Simulation summary

AlGaHgO4 in R3m by MACE-MPA-0 (machine-learned potential) → V/N 11.8 Å3/atom
ordered Sn0.25Ge0.75 in R3m by PET-MAD-S 1.6 (machine-learned potential) → V/N 26.1 Å3/atom
Al2As6Ga3In in P31m by DFT-PBEsol → V/N 23.8 Å3/atom
Co2NiSi6 in I4/mmm by PET-OMat-S (machine-learned potential) → V/N 12.9 Å3/atom
GaSeTeTl in R3m by rev-vdW-DF2 → V/N 30.6 Å3/atom
GaO6Sc3 in R3 by DFT-PBEsol → V/N 11.1 Å3/atom
ordered GaAs0.5Sb0.5 in P3m1 by PET-OMat-S (machine-learned potential) → V/N 26.9 Å3/atom
TeSe in P4/mmm by DFT-PBEsol → V/N 26.8 Å3/atom